Calculated properties

Ge$_{5}$Si in P3m1, #156 (ε$_{biax}$ = +1.5% in the (11-20) plane) was studied in GGA-PBEsol, where its energy relative to the unstrained cell equals 5.100 meV/atom and its mean in-plane stress, positive in tension equals 2.363 GPa. β-SiC (under uniaxial strain of +2.4% in the [001] direction, other dimensions fixed) was studied in GGA-PBEsol, where its energy relative to the unstrained cell equals 7.113 meV/atom and its uniaxial stress, positive in tension equals 9.213 GPa. Within MACE-MPA-0 (machine-learned potential), Ti$_{2}$NiCu in P2$_{1}$/m, #11 (-0.75% strain applied along the [001] axis) is found to have an energy relative to the unstrained cell of 0.415 meV/atom and a uniaxial stress, positive in tension of -1.264 GPa. Within PET-OMAD-S (machine-learned potential), Sn2Si3Ge5 in Imm2 (+2% biaxial strain in the (001) plane) is found to have an energy relative to the unstrained cell of 5.500 meV/atom and a mean in-plane stress, positive in tension of 1.786 GPa. Within PET-OMAD-S (machine-learned potential), kalsilite (KAlSiO4) in P63 (-1% biaxial strain in the (11-20) plane) is found to have an energy relative to the unstrained cell of 1.428 meV/atom and a mean in-plane stress, positive in tension of -1.597 GPa. Within PET-OMat-S (machine-learned potential), Hf$_{2}$Zr$_{2}$CN$_{3}$ in R3m, #160 (+3% strain applied along the [0001] axis) is found to have an energy relative to the unstrained cell of 10.59 meV/atom and a uniaxial stress, positive in tension of 9.501 GPa. Al8C3Si3 in Cm (+2% biaxial strain in the (001) plane) was studied in PET-OMat-S (machine-learned potential), where its energy relative to the unstrained cell equals 7.138 meV/atom and its mean in-plane stress, positive in tension equals 3.488 GPa. InGa$_{3}$Se$_{4}$ in P3m1, #156 (under uniaxial strain of +2.4% in the [11-20] direction, other dimensions fixed) was studied in revPBE+D3(BJ), where its energy relative to the unstrained cell equals 4.628 meV/atom and its uniaxial stress, positive in tension equals 1.908 GPa. In$_{3}$Ga$_{2}$AlP$_{6}$ in P3m1, #156 (ε$_{biax}$ = +1.2% in the (0001) plane) was studied in GFN1-xTB (tight binding), where its energy relative to the unstrained cell equals 2.824 meV/atom and its mean in-plane stress, positive in tension equals 1.548 GPa. Within rigid-ion Morse (force field), MgZn2O3 in C2/m (-0.8% uniaxial strain along [100]) is found to have an energy relative to the unstrained cell of 0.529 meV/atom and a uniaxial stress, positive in tension of -2.285 GPa. Within PET-MAD-S 1.6 (machine-learned potential), ZrTi$_{3}$Nb$_{2}$N$_{6}$ in P4/mmm, #123 (+4.5% strain applied along the [100] axis) is found to have an energy relative to the unstrained cell of 16.87 meV/atom and a uniaxial stress, positive in tension of 11.46 GPa. Within PET-MAD-S 1.6 (machine-learned potential), Ge$_{4}$Si$_{3}$C in Cm, #8 (-3.6% biaxial strain parallel to (001), zero out-of-plane strain) is found to have an energy relative to the unstrained cell of 35.29 meV/atom and a mean in-plane stress, positive in tension of -9.140 GPa.